{"formula": "tetragonal scheelite bismuth vanadium tetraoxide", "xc": "r²SCAN+D4", "elastic shear modulus [GPa]": 48, "modulus of elasticity in tension [GPa]": 131}
{"formula": "tetragonal NH₄In₄I₅", "sg": "P-4", "xc": "r2SCAN", "pressure derivative of the average refractive index (dn/dP) [10⁻³ per GPa]": 144.20, "maximum stress-optic coefficient [per TPa]": 220.41, "max. AOFM for longitudinal acoustic waves [10⁻¹⁵ s³/kg]": 1018.55, "largest Brillouin scattering figure of merit n⁷p²/ρv [10⁻⁹ m² s/kg]": 4682.4}
{"formula": "ScSb3Te6", "sg": "R-3m", "xc": "HSE06 with spin-orbit coupling where it matters, over all directions", "electron effective mass m* [m_e]": 0.41}
{"formula": "rhombohedral ordered TaFe₂Ga₀.₅Al₀.₅", "sg": "R-3m", "xc": "HSE06", "calculated electronic band gap [eV]": 1.78}
{"formula": "(100) monoclinic Si₁₅As₁₁ surface", "sg": "P2/m", "xc": "r2SCAN", "surface energy [J m-2]": 0.23}
{"formula": "orthorhombic KTlTe", "sg": "Pnma", "xc": "r²SCAN+rVV10", "calculated density [g/cm³]": 5.57, "formation energy with respect to competing phases [meV atom⁻¹]": 10, "cohesion energy [eV per atom]": 2.70}
{"formula": "rhombohedral Ni₂CrVO₆", "sg": "R3", "case": "double counting: fixed, bands: r2scan, kelvin: 600, wavelength: 633", "xc": "r²SCAN+DMFT at 600 K with no U on the anions and a fixed double counting, paramagnetic, at long wavelengths", "static electronic refractive index (DFT+DMFT)": 3.32}
{"formula": "orthorhombic Hf₃O₃N₂", "sg": "Cmcm", "xc": "r2SCAN", "minimum directional electron effective mass [m_e]": 0.49, "heaviest principal electron mass [m_e]": 18.43, "interband spacing to the next-higher band at the electron band edge [eV]": 0.04, "closest approach in energy of the next band to the lowest conduction band in the vicinity of the CBM [eV]": 0.00, "energy of the lowest opposite-spin conduction state above the conduction band minimum [eV]": 0.00, "lowest hole effective mass in any crystal direction [m_e]": 0.82}
{"formula": "(101) tetragonal Ag₂MgGeS₄ surface", "sg": "I-4", "xc": "r2SCAN", "surface energy [J m-2]": 0.46}
{"formula": "triclinic CuMnF₆", "sg": "P-1", "xc": "r²SCAN+U", "volume [Å^3/atom]": 11.5}
{"formula": "Ni2Al2O7", "sg": "C2/m", "xc": "r2SCAN", "formation energy from the elements [eV per atom]": -1.96}
{"formula": "cubic KBa₃VAs₄", "sg": "P-43n", "case": "temperature: 300", "xc": "r2SCAN", "c-axis κ_lat at room temperature from first-principles Boltzmann transport (r²SCAN) [W m-1 K-1]": 0.76}
{"formula": "LiCu2Sn", "sg": "P63/mmc", "case": "(21-30) surface", "xc": "r2SCAN", "work function Φ [eV]": 3.83}
{"formula": "monoclinic Mn₃NbO₈", "sg": "P2", "case": "wavelength: 193", "xc": "HSE06", "193 nm refractive index calculated with the HSE06 hybrid functional": 2.10, "birefringence at 193 nm from the HSE06 band structure": 0.294}
{"formula": "tetragonal CdIn₂SiAs₄", "sg": "I-42m", "xc": "r²SCAN+rVV10", "net spin moment [μB per atom]": 0.00}
{"formula": "h-magnesium monoxide", "sg": "P6₃/mmc", "xc": "r2SCAN", "calculated density [g/cm³]": 3.04, "formation energy with respect to competing phases [meV atom⁻¹]": 62, "cohesion energy [eV per atom]": 5.19, "measured": "MgO (periclase, Fm-3m): density = 3.6 g/cm³ (specific gravity); MgO (rocksalt (B1), Fm-3m): cohesive energy = 5.165 eV per atom"}
{"formula": "orthorhombic Li₅Zn₂Ni₃In₅O₁₅", "sg": "Cmcm", "xc": "r2SCAN", "calculated density [g/cm³]": 6.16, "formation energy with respect to competing phases [meV atom⁻¹]": 24, "cohesion energy [eV per atom]": 4.37}
{"formula": "C12H11BNF3", "sg": "P1", "xc": "G0W0 from r²SCAN", "offset of the lowest direct bandgap above the fundamental bandgap in one-shot GW before excitonic corrections [eV]": 0.02}
{"formula": "rhombohedral TlSc₂InTe₃Se", "sg": "R3m", "xc": "r2SCAN", "calculated density [g/cm³]": 6.05, "formation energy with respect to competing phases [meV atom⁻¹]": 41, "cohesion energy [eV per atom]": 3.86, "DOS at E_F [per eV per atom]": 0.02}
{"formula": "monoclinic Tl₄BaTe₇", "sg": "C2", "xc": "r²SCAN+rVV10", "formation energy from the elements [eV per atom]": -0.44}
{"formula": "rhombohedral BaMg(TeO₃)₂", "sg": "R-3", "xc": "r2SCAN", "B_0 [GPa]": 61}
{"formula": "Be5Se4S", "sg": "P3m1", "xc": "r²SCAN+rVV10", "calculated electronic band gap [eV]": 2.54}
{"formula": "RaSnF6", "sg": "R-3", "xc": "DD-r²SCANH with spin-orbit coupling", "calculated electronic band gap [eV]": 10.87}
{"formula": "cubic YPd₂Sn", "sg": "Fm-3m", "xc": "isotropic Eliashberg theory in r²SCAN", "isotropic Eliashberg T_c [K]": 6.3, "measured": "superconducting temperature = 4.92 K (D0_3 (BiF3 type))"}